Computed values

wurtzite AlN in P63mc, Zr on Al's site next to a vacancy of N, charge 0, spin 1, about Cs symmetry, nucleus: Al with 3 N at 1.89 to 1.92 Å, 2.84 Å from the atom with the most spin; PBEsol on HSE06 geometries (remark: the isotropic part lacks core polarization); a$_{iso}$(²⁷Al): 66.4 MHz; axial part b of the aluminum-27 hyperfine interaction (A∥ = A$_{iso}$ + 2b): 6.63 MHz
alpha-Al2O3 in R-3c, Mg on Al's site next to Si on Al's site, charge -1, spin 1/2, about C1 symmetry, nucleus: Al with 6 O at 1.83 to 2.01 Å, 3.37 Å from the atom with the most spin; r²SCAN on HSE06 geometries (remark: this charge is never the stable one; the isotropic part lacks core polarization); a$_{iso}$(²⁷Al): 22.1 MHz; axial part b of the aluminum-27 hyperfine interaction (A∥ = A$_{iso}$ + 2b): 1.16 MHz